Formula; Space group; Method; Remark; Result; expt.
orthorhombic SnSr4NaSe3S; Pmmn, no. 59; HSE06; -; computed band-gap energy 1.04 eV; -
trigonal Hf16Li32AsN31; P3m1, no. 156; r2SCAN; -; magnetic moment 0.00 μ_B/atom; -
dhcp La; -; r2SCAN; -; "shear modulus of elasticity 12 GPa; Young's modulus of elasticity 31 GPa"; shear modulus = 14.9 GPa (dhcp), Young's modulus = 38 GPa (dhcp)
orthorhombic RuTeS; Pmn21, no. 31; r2SCAN+rVV10; -; "mass per unit volume 7.58 g/cm³; cohesive energy per atom 4.56 eV per atom"; -
cubic InTl3O6; Ia-3, no. 206; HSE06; -; magnetic moment 0.00 μ_B/atom; -
rhombohedral Na2SiB3; R-3m, no. 166; HSE06; -; computed band-gap energy 1.56 eV; -
(101) tetragonal Ag6SiO8S surface; I41/amd, no. 141; r2SCAN; -; ΔE_H* (anion site) -0.48 eV; -
tetragonal BiAl2Pd3Ir; P4/nmm, no. 129; PBEsol; -; "mass per unit volume 11.51 g/cm³; E_hull (compound itself excluded from the hull) 38 meV per atom; density of states at the Fermi energy 0.31 per eV per atom"; -
trigonal Ti19C16O4; P-3m1, no. 164; r2SCAN; -; "mass per unit volume 4.82 g/cm³; E_hull (compound itself excluded from the hull) 52 meV per atom; cohesive energy per atom 7.04 eV per atom; density of states at the Fermi energy 0.19 per eV per atom"; -
orthorhombic PbF3; Pmn21, no. 31; r2SCAN with spin-orbit coupling; -; "r2SCAN spin splitting at the valence band maximum 2 meV; r2SCAN spin splitting at the conduction band minimum 0.000 meV; r2SCAN k-linear spin-splitting coefficient at the CBM 0.14 eV Å; relative weight of the Rashba component in the r2SCAN conduction-band-edge spin texture 2 %; uniaxial spin fraction at the CB edge (r2SCAN) 64 %"; -
polar Dion–Jacobson phase Nb2NdCsO7; -; PBEsol; 4f moments left out; magnetic moment 0.00 μ_B/atom; -
trigonal SnAl12Ba5O24; P3, no. 143; r2SCAN; -; ΔEf -3.21 eV per atom; -
monoclinic Ti9Mg6N16; C2/m, no. 12; r2SCAN; -; volume per atom 10.0 Å³/atom; -
La2IrTa3O12; P21; r2SCANh; -; "computed minimum direct band gap 3.04 eV; mass per unit volume 8.60 g/cm³; E_hull (compound itself excluded from the hull) 29 meV per atom"; -
Cs2GeTe3; C2/m; r2SCAN+rVV10; -; "shear modulus of elasticity 4 GPa; Young's modulus of elasticity 11 GPa"; -
hexagonal Sn3Cd3Sc2; P63/mcm, no. 193; r2SCAN; -; computed band-gap energy 0.00 eV; -